DFT results

We ran HSE on a neutral O vacancy in WO3 in Pm-3m (32-atom cell) (remark: doubtful) and found that its total spin moment m_s of the cell is 0.000 μB and its largest single-site spin moment (m_max) is 0.179 μB.
When a Te_Cl center in a sheet of YLuCl6 (yttrium lutetium chloride) (1 of 24 replaced) is calculated with GGA-PBEsol, the total spin moment m_s of the cell is 1 μB and the largest single-site spin moment (m_max) is 0.506 μB.
We ran rev-vdW-DF2 on an Al_Mo center (site 2 of 4) in ordered MoS0.25Se1.75 in P3m1, trigonal (1 of 12 replaced) and found that its total spin moment m_s of the cell is 0.902 μB and its largest single-site spin moment (m_max) is 0.227 μB.
We ran LDA on a neutral P_Ga center in chalcopyrite Ga0.5Al0.5P (supercell of 32 atoms) (remark: doubtful) and found that its total spin moment m_s of the cell is 0.000 μB.
We ran GGA-PBEsol on a neutral Vac_Li center (8-fold site) in gamma-lithium boronitride (supercell of 24 atoms) (remark: doubtful) and found that its total spin moment m_s of the cell is 0.453 μB and its largest single-site spin moment (m_max) is 0.082 μB.
When a neutral H_i center in rhombohedral graphite (carbon) (32-atom supercell at -0.75% (0001) epitaxial strain) is calculated with r²SCAN (remark: doubtful), the total spin moment m_s of the cell is 0.490 μB and the largest single-site spin moment (m_max) is 0.060 μB.
When a C_N center (site 2 of 4) in ordered Ge1.5Si1.5N4 in C2, monoclinic (1 of 16 replaced) is calculated with GGA-PBEsol, the total spin moment m_s of the cell is 0.999 μB and the largest single-site spin moment (m_max) is 0.342 μB.
We ran SCAN on a neutral Rb vacancy in rock-salt RbH in Fm-3m (32-atom cell) and found that its total spin moment m_s of the cell is 1 μB and its largest single-site spin moment (m_max) is 0.045 μB.
When a neutral Vac_As center (site 3 of 3) in ordered AlAs0.75Sb0.25 in P3m1, trigonal (supercell of 32 atoms) is calculated with HSE06+D3(BJ) (remark: doubtful), the total spin moment m_s of the cell is 0.500 μB and the largest single-site spin moment (m_max) is 0.054 μB.
When a neutral Vac_Te center (next to 2 Nd and 4 Te) in a sheet of NdLaTe6 (neodymium lanthanum telluride) (supercell of 32 atoms) is calculated with GGA-PBEsol (remark: doubtful), the total spin moment m_s of the cell is 12.24 μB.
When a neutral Zr vacancy in HfZrO4 in Pc (24-atom cell) is calculated with GGA-PBEsol, the total spin moment m_s of the cell is 3.999 μB and the largest single-site spin moment (m_max) is 0.745 μB.
When an Y_Zr center (4-fold site) in ordered Hf0.25Zr0.75O2 in P-42m, tetragonal (doped with 16.7% yttrium) is calculated with GGA-PBEsol, the total spin moment m_s of the cell is 0.976 μB and the largest single-site spin moment (m_max) is 0.062 μB.
When a neutral O interstitial in CsBC7 in Amm2 (36-atom cell) is calculated with PBE+D3(BJ) (remark: doubtful: the moment doesn't fit the electron count, so bands are partly filled on this k-mesh), the total spin moment m_s of the cell is 1.111 μB and the largest single-site spin moment (m_max) is 0.858 μB.
When an As_S center in indium(II) sulfide (InS) in Pnnm, orthorhombic (doped with 12.5% arsenic) is calculated with GGA-PBE (remark: doubtful: the moment doesn't fit the electron count, so bands are partly filled on this k-mesh), the total spin moment m_s of the cell is 0.687 μB and the largest single-site spin moment (m_max) is 0.148 μB.
When a F_O center (site 2 of 3) in KLaTi2O6 (potassium lanthanum titanium oxide) in Amm2, orthorhombic (doped with 8.33% fluorine) is calculated with PBEsol+U (remark: doubtful: the moment doesn't fit the electron count, so bands are partly filled on this k-mesh), the total spin moment m_s of the cell is 0.750 μB and the largest single-site spin moment (m_max) is 0.208 μB.
When In substituting for Ge in HfGeO4 in I41/a (1 in 4) is calculated with LDA, the total spin moment m_s of the cell is 0.998 μB and the largest single-site spin moment (m_max) is 0.107 μB.
When a Sn_Ti center in a sheet of titanous chloride (TiCl3) (doped with 12.5% tin) is calculated with GGA-PBE, the total spin moment m_s of the cell is 6 μB and the largest single-site spin moment (m_max) is 0.732 μB.
When a Te_I center in Sr2H3I in P-3m1, trigonal (1 of 4 replaced) is calculated with r²SCAN (remark: doubtful: the moment doesn't fit the electron count, so bands are partly filled on this k-mesh), the total spin moment m_s of the cell is 0.555 μB and the largest single-site spin moment (m_max) is 0.028 μB.
When a neutral Vac_Ni center in ilmenite nickel titanium trioxide (supercell of 40 atoms) is calculated with GGA-PBE (remark: doubtful), the total spin moment m_s of the cell is 12 μB.
When a Cd_Ga center in a sheet of gallium monosulfide (GaS) (1 of 18 replaced) is calculated with PW91, the total spin moment m_s of the cell is 1 μB and the largest single-site spin moment (m_max) is 0.230 μB.
When a neutral Bi vacancy in demicheleite-(Cl) (BiSCl) in Pnma (24-atom cell) is calculated with r²SCAN+D3(BJ), the total spin moment m_s of the cell is 0.998 μB and the largest single-site spin moment (m_max) is 0.193 μB.
We ran r²SCAN+D3(BJ) on a neutral Vac_As center (next to 2 B and 2 Ga) in GaAl2B2As5 in Imm2, orthorhombic (supercell of 50 atoms) and found that its total spin moment m_s of the cell is 1 μB and its largest single-site spin moment (m_max) is 0.194 μB.
When a neutral Vac_Ga center in Ga2Al2SnO8 (gallium aluminum tin oxide) in C2/m, monoclinic (supercell of 39 atoms) is calculated with GGA-PBEsol, the total spin moment m_s of the cell is 3 μB and the largest single-site spin moment (m_max) is 0.611 μB.
When P substituting for S (site 2 of 2) in Zn3S2Se in P3m1 (1 in 8) is calculated with GGA-PBEsol (remark: doubtful), the total spin moment m_s of the cell is 0.200 μB and the largest single-site spin moment (m_max) is 0.027 μB.